Simulation summary

Calculations on B1 Mo3 N6 (Cmc2$_{1}$) (NM calculation) with r2SCAN meta-GGA yield a heat of formation of -0.2 eV per atom. Calculations on Ag3 Ge2 (P-3m1) with r2SCAN meta-GGA yield a V/N of 20 Å^3/atom. With r2SCAN meta-GGA, we obtain for an Al1 Na1 Po2(211) slab (I-42d) an E$_{surf}$ of 0.3 J/m^2. Calculations on Zr3MnRuZnO (F-43m) with a learned potential, on a structure that the potential relaxed and DFT didn't yield a MLIP-relaxed volume (no DFT relaxation) of 15.37 Å^3/atom, an E$_{f}$ (MLIP energy and geometry, not DFT-relaxed) of -1.068 eV per atom and a MLIP energy above competing phases (MLIP-relaxed structure, no DFT relaxation) of 79 meV per atom.